Computed values

optB88-vdW//rev-vdW-DF2 gives CH3CCHCCH adsorbed on the Ni/Si-terminated NiSi(111) surface (remark: the same calculation in rev-vdW-DF2 missed its lab check) a formation energy (against CH4(g) and H2(g)) of 4.41 eV.
RPBE//rev-vdW-DF2 gives HCOO(ads) on CH2CHCH2-precovered Mo(110) with a CH2CHCH2 areal density of 2.7 × 10^14 cm⁻² (in-plane cell area 1.12 nm²) (remark: the same calculation in rev-vdW-DF2 missed its lab check on clean surfaces) a formation energy (against H2O(g), CH4(g) and H2(g)) of 1.16 eV and a change in adsorption energy from the clean surface (positive if weaker) of 0.18 eV.
RPBE//rev-vdW-DF2 gives Si2 adsorbed on Si-terminated MnP-type RhSi(011) (axes b < a < c) (remark: the same calculation in rev-vdW-DF2 missed its lab check) a formation energy (against SiH4(g) and H2(g)) of -0.14 eV.
DD-PBE0 gives F on O's site in amorphous Ga-Zn oxide (Ga:Zn = 5:1) (at an O site originally bonded to Ga at 1.85 Å, Ga at 1.86 Å, Ga at 1.96 Å, Fermi level at the conduction band minimum, against ½F2 and ½O2) (remark: a learned potential made the glass; not checked against measurements; one site in one model; may include the glass's own relaxation) a formation energy (charge +1) of 0.80 eV and a formation energy (charge -1) of 0.06 eV.
RPBE//rev-vdW-DF2 gives the Ti(N(CH3)2)3 adsorbate on the Al-terminated Al3Ti(110) slab (remark: the same calculation in rev-vdW-DF2 missed its lab check) a formation energy (against Ti(s), CH4(g), NH3(g) and H2(g)) of 5.26 eV.
optB88-vdW//rev-vdW-DF2 predicts that Ti(N(CH3)2)3Cp adsorbed on Si-terminated C54-TiSi2(111) (remark: the same calculation in rev-vdW-DF2 missed its lab check) has a formation energy (against Ti(N(CH3)2)3Cp(g)) of -1.38 eV and a formation energy (against Ti(s), CH4(g), NH3(g) and H2(g)) of 7.67 eV.
RPBE//rev-vdW-DF2 gives IrO(CH2CHCH2) adsorbed on Ir(111) (remark: the same calculation in rev-vdW-DF2 missed its lab check) a formation energy (against Ir(s), CH4(g), H2O(g) and H2(g)) of 4.73 eV.
r2SCAN gives Cl_i defect in amorphous In-Ga-Zn oxide, cation ratio In:Ga:Zn = 1:2:1 (relative to ½Cl2 with EF at the conduction band minimum, for a site whose q = -1 configuration is chloride, Cl bridging Zn at 2.41 Å and Ga at 2.43 Å) (remark: a learned potential made the glass; not checked against measurements; one site in one model; includes a lasting rearrangement of the glass) a formation energy (charge -1) of -0.68 eV.